Relaxed structures from a DFT study of dmap adsorbed on Ni-terminated δ-Ni2Si(100) (axes b < a < c) precovered with 15.3 Si per nm²

They can include metastable forms and reference structures, such as a clean host or a free molecule. Learned potentials proposed many of the starting structures, and made any amorphous part.

A slab (C5H12NNi48OSi40), relaxed in rev-vdW-DF2 with the first 32 atoms held:
107
Lattice="10.2355 0 0 -0.551 10.2207 0 0 0 27.5" pbc="T T F"
Ni 0.311 1.679 6
Ni 7.85 4.234 6
Ni 5.154 6.789 6
Ni 2.457 9.344 6
Ni 4.737 0.949 6.646
Ni 2.041 3.504 6.646
Ni 9.58 6.059 6.646
Ni 6.883 8.614 6.646
Si 9.008 0.055 6.872
Si 6.311 2.61 6.872
Si 3.615 5.165 6.872
Si 0.918 7.72 6.872
Si 2.542 1.332 7.232
Si -0.155 3.887 7.232
Si 7.384 6.443 7.232
Si 4.687 8.998 7.232
Ni 8.507 2.226 7.459
Ni 5.81 4.782 7.459
Ni 3.114 7.337 7.459
Ni 0.417 9.892 7.459
Ni 6.777 0.401 8.104
Ni 4.081 2.956 8.104
Ni 1.384 5.511 8.104
Ni 8.923 8.067 8.104
Ni 0.762 2.154 8.508
Ni 8.3 4.709 8.508
Ni 5.604 7.264 8.508
Ni 2.907 9.819 8.508
Ni 9.268 0.329 9.154
Ni 6.571 2.884 9.154
Ni 3.874 5.439 9.154
Ni 1.178 7.994 9.154
Si 5 1.229 9.333
Si 2.304 3.78 9.297
Si 9.848 6.342 9.308
Si 7.151 8.892 9.293
Si 8.788 2.476 9.74
Si 6.049 5.069 9.732
Si 3.361 7.629 9.697
Si 0.686 10.159 9.684
Ni 2.793 1.591 9.93
Ni 0.116 4.169 9.896
Ni 7.652 6.726 9.896
Ni 4.942 9.271 9.909
Ni 7.269 0.845 10.616
Ni 4.501 3.455 10.608
Ni 1.888 6.057 10.681
Ni 9.434 8.612 10.686
Ni 7.822 4.203 10.976
Ni 4.997 6.726 11.128
Ni 0.251 1.48 11.165
Ni 2.288 9.209 11.201
Ni 6.867 8.562 11.548
Ni 4.659 0.867 11.621
Ni 1.984 3.47 11.554
Ni 9.531 5.989 11.552
Si 6.215 2.511 11.872
Si 10.029 3.812 12.125
Si 3.525 5.091 12.071
Si 7.319 6.379 12.121
Si 0.814 7.626 12.089
Si 4.651 8.901 12.129
Si 8.397 10.165 12.139
Si 2.434 1.272 12.163
Ni 8.408 2.266 12.438
Ni 5.845 4.694 12.434
Ni 3.127 7.298 12.861
Ni 0.359 9.898 13.03
Ni 6.733 0.27 13.097
Ni 3.942 2.909 13.098
Ni 1.255 5.429 13.11
Ni 8.857 7.883 13.092
Si 2.505 9.38 13.648
Si 0.061 1.644 13.814
Si 5.094 6.581 13.813
Si 1.791 3.323 14.132
Si 7.525 3.924 14.066
Si 9.227 5.653 14.148
Si 6.722 8.37 14.105
Si 4.67 0.875 14.153
Si 8.08 1.68 14.715
Si 5.255 4.377 14.714
Si 2.046 6.998 14.913
Si 0.28 8.619 14.998
Si 6.533 0.036 15.503
Si 3.752 2.706 15.498
Si 0.868 5.032 15.539
Si 8.48 7.511 15.496
O 3.23 7.445 16.049
H 1.617 1.211 16.323
H 2.851 9.903 16.584
H 10.174 0.751 16.765
C 0.999 0.638 17.027
N 0.819 9.425 16.967
C 2.279 9.305 17.311
C 2.871 7.89 17.358
H 2.144 7.178 17.795
H 4.866 8.606 17.81
H 0.128 7.625 17.889
H 9.194 8.962 17.862
H 1.173 1.031 18.045
C 0.017 8.711 17.992
H 4.595 6.879 18.156
C 4.139 7.877 18.203
H 2.403 9.783 18.302
H 0.353 9.029 18.994
H 3.918 8.12 19.252

A slab (C5H12NNi48OSi40), relaxed in rev-vdW-DF2 with the first 32 atoms held:
107
Lattice="10.2355 0 0 -0.551 10.2207 0 0 0 27.5" pbc="T T F"
Ni 0.311 1.679 6
Ni 7.85 4.234 6
Ni 5.154 6.789 6
Ni 2.457 9.344 6
Ni 4.737 0.949 6.646
Ni 2.041 3.504 6.646
Ni 9.58 6.059 6.646
Ni 6.883 8.614 6.646
Si 9.008 0.055 6.872
Si 6.311 2.61 6.872
Si 3.615 5.165 6.872
Si 0.918 7.72 6.872
Si 2.542 1.332 7.232
Si -0.155 3.887 7.232
Si 7.384 6.443 7.232
Si 4.687 8.998 7.232
Ni 8.507 2.226 7.459
Ni 5.81 4.782 7.459
Ni 3.114 7.337 7.459
Ni 0.417 9.892 7.459
Ni 6.777 0.401 8.104
Ni 4.081 2.956 8.104
Ni 1.384 5.511 8.104
Ni 8.923 8.067 8.104
Ni 0.762 2.154 8.508
Ni 8.3 4.709 8.508
Ni 5.604 7.264 8.508
Ni 2.907 9.819 8.508
Ni 9.268 0.329 9.154
Ni 6.571 2.884 9.154
Ni 3.874 5.439 9.154
Ni 1.178 7.994 9.154
Si 5.001 1.229 9.333
Si 2.305 3.781 9.294
Si 9.848 6.342 9.306
Si 7.15 8.893 9.293
Si 8.788 2.475 9.736
Si 6.048 5.071 9.736
Si 3.361 7.63 9.694
Si 0.686 10.158 9.685
Ni 2.794 1.592 9.925
Ni 0.115 4.168 9.894
Ni 7.652 6.727 9.893
Ni 4.941 9.271 9.913
Ni 7.268 0.848 10.62
Ni 4.501 3.458 10.609
Ni 1.889 6.057 10.679
Ni 9.434 8.609 10.685
Ni 7.82 4.19 10.983
Ni 4.98 6.73 11.141
Ni 0.248 1.478 11.165
Ni 2.289 9.204 11.201
Ni 1.984 3.467 11.548
Ni 9.522 5.988 11.548
Ni 6.863 8.561 11.546
Ni 4.658 0.869 11.622
Si 6.217 2.512 11.878
Si 10.024 3.802 12.119
Si 3.516 5.095 12.081
Si 7.315 6.381 12.116
Si 0.811 7.621 12.088
Si 4.644 8.902 12.135
Si 8.393 10.162 12.134
Si 2.431 1.275 12.156
Ni 5.843 4.7 12.431
Ni 8.413 2.251 12.459
Ni 3.114 7.302 12.902
Ni 0.354 9.904 13.02
Ni 6.735 0.256 13.106
Ni 3.946 2.912 13.092
Ni 1.239 5.417 13.089
Ni 8.846 7.894 13.093
Si 2.507 9.398 13.637
Si 5.087 6.589 13.812
Si 0.065 1.634 13.851
Si 4.675 0.89 14.149
Si 1.804 3.325 14.125
Si 7.535 3.907 14.06
Si 9.226 5.633 14.122
Si 6.713 8.358 14.13
Si 8.068 1.665 14.736
Si 5.28 4.399 14.707
Si 2.019 7.052 14.947
Si 0.202 8.599 14.955
Si 6.503 0.022 15.518
Si 3.784 2.755 15.492
Si 0.883 5.044 15.51
Si 8.451 7.435 15.499
O 3.062 7.654 16.152
H 1.683 1.124 16.292
H 3.079 0.009 16.356
C 2.15 0.305 16.854
H 9.724 0.41 16.893
N 0.658 9.39 16.898
H 0.554 7.383 17.525
C 2.683 7.893 17.509
C 9.636 9.867 17.534
C 1.202 8.255 17.716
H 8.938 9.029 17.652
H 3.303 8.749 17.834
H 2.378 0.662 17.874
H 2.432 5.813 18.095
H 4.097 6.436 18.223
C 3.038 6.687 18.376
H 0.187 0.082 18.52
H 1.085 8.531 18.78
H 2.88 6.903 19.444

A slab (C5H12NNi48OSi40), relaxed in rev-vdW-DF2 with the first 32 atoms held:
107
Lattice="10.2355 0 0 -0.551 10.2207 0 0 0 27.5" pbc="T T F"
Ni 0.311 1.679 6
Ni 7.85 4.234 6
Ni 5.154 6.789 6
Ni 2.457 9.344 6
Ni 4.737 0.949 6.646
Ni 2.041 3.504 6.646
Ni 9.58 6.059 6.646
Ni 6.883 8.614 6.646
Si 9.008 0.055 6.872
Si 6.311 2.61 6.872
Si 3.615 5.165 6.872
Si 0.918 7.72 6.872
Si 2.542 1.332 7.232
Si -0.155 3.887 7.232
Si 7.384 6.443 7.232
Si 4.687 8.998 7.232
Ni 8.507 2.226 7.459
Ni 5.81 4.782 7.459
Ni 3.114 7.337 7.459
Ni 0.417 9.892 7.459
Ni 6.777 0.401 8.104
Ni 4.081 2.956 8.104
Ni 1.384 5.511 8.104
Ni 8.923 8.067 8.104
Ni 0.762 2.154 8.508
Ni 8.3 4.709 8.508
Ni 5.604 7.264 8.508
Ni 2.907 9.819 8.508
Ni 9.268 0.329 9.154
Ni 6.571 2.884 9.154
Ni 3.874 5.439 9.154
Ni 1.178 7.994 9.154
Si 5.003 1.234 9.316
Si 2.302 3.79 9.312
Si 9.85 6.346 9.326
Si 7.153 8.895 9.285
Si 8.792 2.485 9.696
Si 6.061 5.064 9.737
Si 3.358 7.631 9.702
Si 0.691 10.162 9.681
Ni 2.798 1.604 9.907
Ni 0.109 4.174 9.9
Ni 7.656 6.73 9.892
Ni 4.946 9.282 9.896
Ni 4.503 3.46 10.62
Ni 7.303 0.873 10.652
Ni 1.863 6.061 10.687
Ni 9.45 8.613 10.698
Ni 7.815 4.117 11.024
Ni 0.222 1.494 11.117
Ni 4.974 6.697 11.139
Ni 2.253 9.185 11.233
Ni 6.83 8.564 11.529
Ni 4.647 0.876 11.595
Ni 1.946 3.47 11.584
Ni 9.474 5.983 11.579
Si 6.227 2.497 11.892
Si 2.422 1.28 12.122
Si 9.971 3.794 12.113
Si 3.51 5.079 12.064
Si 7.269 6.374 12.101
Si 0.768 7.604 12.131
Si 4.609 8.899 12.1
Si 8.381 10.162 12.135
Ni 5.849 4.67 12.482
Ni 8.439 2.208 12.661
Ni 3.098 7.284 12.855
Ni 0.346 9.923 13.005
Ni 6.699 0.231 13.103
Ni 3.956 2.9 13.093
Ni 1.153 5.409 13.126
Ni 8.76 7.925 13.081
Si 2.476 9.363 13.664
Si 0.163 1.68 13.797
Si 5.049 6.561 13.786
Si 4.614 0.863 14.133
Si 1.858 3.344 14.128
Si 7.493 3.955 14.112
Si 6.628 8.353 14.113
Si 9.205 5.681 14.186
Si 1.802 7.034 14.733
Si 7.722 1.646 14.77
Si 5.249 4.416 14.764
Si 0.062 8.649 14.913
O 9.441 1.423 15.383
Si 3.777 2.729 15.5
Si 8.344 7.474 15.505
Si 0.915 5.021 15.569
Si 5.759 10.164 15.554
H 2.33 0.784 16.212
H 0.705 2.041 16.635
H 2.547 9.493 16.748
C 9.966 1.537 16.751
N 0.442 9.507 16.897
C 1.738 10.206 16.96
H 8.892 3.382 17.089
H 8.623 9.813 17.24
C 10.112 0.158 17.376
H 1.289 7.655 17.49
C 9.052 2.416 17.591
H 8.077 1.937 17.766
H 9.773 7.813 17.803
C 0.499 8.342 17.819
H 2.448 0.427 17.96
H 0.029 0.307 18.462
H 9.53 2.617 18.561
H 0.717 8.699 18.839

A slab (C5H12NNi48OSi40), relaxed in rev-vdW-DF2 with the first 32 atoms held:
107
Lattice="10.2355 0 0 -0.551 10.2207 0 0 0 27.5" pbc="T T F"
Ni 0.311 1.679 6
Ni 7.85 4.234 6
Ni 5.154 6.789 6
Ni 2.457 9.344 6
Ni 4.737 0.949 6.646
Ni 2.041 3.504 6.646
Ni 9.58 6.059 6.646
Ni 6.883 8.614 6.646
Si 9.008 0.055 6.872
Si 6.311 2.61 6.872
Si 3.615 5.165 6.872
Si 0.918 7.72 6.872
Si 2.542 1.332 7.232
Si -0.155 3.887 7.232
Si 7.384 6.443 7.232
Si 4.687 8.998 7.232
Ni 8.507 2.226 7.459
Ni 5.81 4.782 7.459
Ni 3.114 7.337 7.459
Ni 0.417 9.892 7.459
Ni 6.777 0.401 8.104
Ni 4.081 2.956 8.104
Ni 1.384 5.511 8.104
Ni 8.923 8.067 8.104
Ni 0.762 2.154 8.508
Ni 8.3 4.709 8.508
Ni 5.604 7.264 8.508
Ni 2.907 9.819 8.508
Ni 9.268 0.329 9.154
Ni 6.571 2.884 9.154
Ni 3.874 5.439 9.154
Ni 1.178 7.994 9.154
Si 5.004 1.228 9.322
Si 2.302 3.784 9.282
Si 9.848 6.342 9.325
Si 7.153 8.89 9.3
Si 8.78 2.484 9.729
Si 6.052 5.064 9.727
Si 3.369 7.626 9.7
Si 0.685 10.16 9.692
Ni 2.8 1.599 9.906
Ni 0.112 4.168 9.903
Ni 7.649 6.722 9.905
Ni 4.949 9.27 9.907
Ni 7.259 0.864 10.62
Ni 4.516 3.455 10.617
Ni 1.891 6.055 10.679
Ni 9.433 8.596 10.678
Ni 7.814 4.195 10.989
Ni 0.252 1.53 11.127
Ni 5.017 6.715 11.129
Ni 2.301 9.211 11.186
Ni 1.991 3.484 11.528
Ni 4.669 0.867 11.6
Ni 9.525 5.977 11.579
Ni 6.884 8.558 11.568
Si 6.211 2.511 11.924
Si 2.453 1.306 12.13
Si -0.202 3.806 12.14
Si 3.534 5.09 12.08
Si 7.309 6.362 12.132
Si 0.818 7.615 12.075
Si 4.664 8.901 12.124
Si 8.389 10.198 12.079
Ni 8.414 2.268 12.473
Ni 5.844 4.684 12.479
Ni 3.133 7.307 12.829
Ni 0.36 9.941 12.868
Ni 6.724 0.278 13.101
Ni 3.932 2.906 13.083
Ni 1.288 5.396 13.1
Ni 8.86 7.862 13.123
Si 2.489 9.389 13.628
Si 5.079 6.583 13.837
Si 0.052 1.609 13.855
Si 4.652 0.874 14.15
Si 6.713 8.384 14.111
Si 1.772 3.305 14.159
Si 7.471 3.937 14.155
Si 9.203 5.673 14.185
Si 8.069 1.678 14.747
Si 0.238 8.572 14.706
Si 5.198 4.407 14.814
Si 2.082 6.991 14.89
Si 6.506 0.036 15.512
Si 3.705 2.661 15.486
Si 0.852 5.062 15.533
Si 8.494 7.614 15.567
O 3.336 7.358 15.956
H 7.054 5.942 17.402
C 3.277 7.324 17.394
H 5.402 7.542 17.406
H 1.914 9.006 17.501
H 3.639 9.452 17.607
N 5.01 5.503 17.666
H 2.509 6.589 17.7
H 6.685 4.234 17.767
C 4.653 6.904 17.905
C 2.89 8.704 17.912
C 6.414 5.275 17.998
H 3.117 4.647 18.08
H 4.503 3.554 18.247
C 4.162 4.585 18.416
H 4.703 7.128 18.997
H 2.813 8.704 19.009
H 6.622 5.459 19.076
H 4.198 4.792 19.509

A slab (C5H12NNi48OSi40), relaxed in rev-vdW-DF2 with the first 32 atoms held:
107
Lattice="10.2355 0 0 -0.551 10.2207 0 0 0 27.5" pbc="T T F"
Ni 0.311 1.679 6
Ni 7.85 4.234 6
Ni 5.154 6.789 6
Ni 2.457 9.344 6
Ni 4.737 0.949 6.646
Ni 2.041 3.504 6.646
Ni 9.58 6.059 6.646
Ni 6.883 8.614 6.646
Si 9.008 0.055 6.872
Si 6.311 2.61 6.872
Si 3.615 5.165 6.872
Si 0.918 7.72 6.872
Si 2.542 1.332 7.232
Si -0.155 3.887 7.232
Si 7.384 6.443 7.232
Si 4.687 8.998 7.232
Ni 8.507 2.226 7.459
Ni 5.81 4.782 7.459
Ni 3.114 7.337 7.459
Ni 0.417 9.892 7.459
Ni 6.777 0.401 8.104
Ni 4.081 2.956 8.104
Ni 1.384 5.511 8.104
Ni 8.923 8.067 8.104
Ni 0.762 2.154 8.508
Ni 8.3 4.709 8.508
Ni 5.604 7.264 8.508
Ni 2.907 9.819 8.508
Ni 9.268 0.329 9.154
Ni 6.571 2.884 9.154
Ni 3.874 5.439 9.154
Ni 1.178 7.994 9.154
Si 5.005 1.233 9.307
Si 2.3 3.791 9.306
Si 9.854 6.346 9.339
Si 7.154 8.896 9.283
Si 8.788 2.49 9.68
Si 6.067 5.057 9.739
Si 3.362 7.631 9.703
Si 0.685 10.164 9.692
Ni 2.8 1.606 9.889
Ni 0.105 4.171 9.912
Ni 7.659 6.728 9.889
Ni 4.952 9.284 9.893
Ni 4.513 3.445 10.617
Ni 7.307 0.893 10.663
Ni 1.856 6.062 10.682
Ni 9.45 8.608 10.7
Ni 0.192 1.512 11.109
Ni 7.808 4.079 11.063
Ni 4.989 6.698 11.13
Ni 2.254 9.178 11.226
Ni 6.843 8.565 11.525
Ni 4.636 0.874 11.574
Ni 1.941 3.452 11.571
Ni 9.474 5.962 11.601
Si 6.218 2.48 11.942
Si 3.504 5.067 12.038
Si 2.414 1.284 12.1
Si 9.964 3.757 12.125
Si 7.261 6.361 12.088
Si 0.77 7.584 12.143
Si 4.62 8.903 12.095
Si 8.359 10.187 12.143
Ni 5.825 4.676 12.471
Ni 8.426 2.207 12.784
Ni 3.121 7.278 12.812
Ni 0.337 9.946 12.903
Ni 6.672 0.245 13.09
Ni 3.953 2.887 13.089
Ni 1.19 5.348 13.105
Ni 8.735 7.903 13.084
Si 2.446 9.342 13.662
Si 5.053 6.562 13.799
Si 0.132 1.622 13.891
Si 4.58 0.839 14.136
Si 1.842 3.302 14.138
Si 7.474 4.001 14.075
Si 6.645 8.376 14.111
Si 9.211 5.724 14.179
Si 5.192 4.374 14.728
Si 1.889 6.985 14.708
Si 0.109 8.526 14.656
Si 7.705 1.722 14.953
O 9.395 1.398 15.508
Si 3.739 2.673 15.513
Si 5.73 10.151 15.52
Si 0.898 5.025 15.55
Si 8.402 7.566 15.571
H 0.719 10.201 16.562
C 9.696 1.128 16.935
H 1.551 1.715 16.886
H 8.221 4.698 16.966
C 0.928 0.846 17.148
H 9.089 0.24 17.184
H 9.867 3.208 17.366
H 6.529 4.319 17.392
N 7.846 2.678 17.462
C 7.58 4.108 17.637
C 9.25 2.359 17.708
H 5.903 2.069 17.985
H 1.093 0.611 18.211
H 7.146 0.815 18.181
C 6.942 1.888 18.297
H 7.773 4.429 18.681
H 9.454 2.209 18.79
H 7.052 2.161 19.366

A slab (Ni48Si40), relaxed in rev-vdW-DF2 with the first 32 atoms held:
88
Lattice="10.2355 0 0 -0.551 10.2207 0 0 0 27.5" pbc="T T F"
Ni 0.311 1.679 6
Ni 7.85 4.234 6
Ni 5.154 6.789 6
Ni 2.457 9.344 6
Ni 4.737 0.949 6.646
Ni 2.041 3.504 6.646
Ni 9.58 6.059 6.646
Ni 6.883 8.614 6.646
Si 9.008 0.055 6.872
Si 6.311 2.61 6.872
Si 3.615 5.165 6.872
Si 0.918 7.72 6.872
Si 2.542 1.332 7.232
Si -0.155 3.887 7.232
Si 7.384 6.443 7.232
Si 4.687 8.998 7.232
Ni 8.507 2.226 7.459
Ni 5.81 4.782 7.459
Ni 3.114 7.337 7.459
Ni 0.417 9.892 7.459
Ni 6.777 0.401 8.104
Ni 4.081 2.956 8.104
Ni 1.384 5.511 8.104
Ni 8.923 8.067 8.104
Ni 0.762 2.154 8.508
Ni 8.3 4.709 8.508
Ni 5.604 7.264 8.508
Ni 2.907 9.819 8.508
Ni 9.268 0.329 9.154
Ni 6.571 2.884 9.154
Ni 3.874 5.439 9.154
Ni 1.178 7.994 9.154
Si 5.002 1.228 9.31
Si 2.301 3.787 9.284
Si 9.852 6.346 9.337
Si 7.151 8.89 9.284
Si 8.78 2.483 9.725
Si 6.051 5.069 9.726
Si 3.362 7.626 9.7
Si 0.692 10.155 9.699
Ni 2.798 1.602 9.9
Ni 0.111 4.173 9.898
Ni 7.655 6.723 9.897
Ni 4.943 9.268 9.9
Ni 7.254 0.858 10.615
Ni 4.511 3.457 10.614
Ni 1.871 6.075 10.692
Ni 9.46 8.583 10.691
Ni 7.808 4.189 10.99
Ni 0.243 1.515 11.136
Ni 4.993 6.712 11.138
Ni 2.288 9.167 11.236
Ni 1.984 3.475 11.535
Ni 6.856 8.556 11.534
Ni 4.661 0.868 11.582
Ni 9.504 5.979 11.597
Si 6.21 2.501 11.906
Si 2.452 1.289 12.12
Si 10.006 3.781 12.114
Si 3.525 5.079 12.069
Si 7.282 6.362 12.114
Si 4.649 8.906 12.12
Si 8.376 10.181 12.068
Si 0.795 7.591 12.171
Ni 8.4 2.25 12.48
Ni 5.84 4.674 12.477
Ni 3.159 7.283 12.869
Ni 0.361 9.935 12.87
Ni 6.715 0.262 13.093
Ni 3.946 2.887 13.093
Ni 1.225 5.345 13.095
Ni 8.764 7.9 13.095
Si 2.477 9.364 13.687
Si 0.054 1.603 13.847
Si 5.09 6.527 13.847
Si 1.805 3.281 14.13
Si 6.671 8.366 14.13
Si 4.649 0.858 14.158
Si 7.516 3.879 14.153
Si 9.211 5.669 14.175
Si 1.841 6.976 14.698
Si 0.123 8.602 14.699
Si 8.077 1.624 14.757
Si 5.235 4.32 14.755
Si 6.484 0.012 15.519
Si 3.708 2.647 15.518
Si 0.889 5.004 15.568
Si 8.441 7.543 15.567
